DFT results

Within r²SCAN, ZnIr2S4 (space group #227) is found to have an average volume per atom of 17.8 Å^3/atom.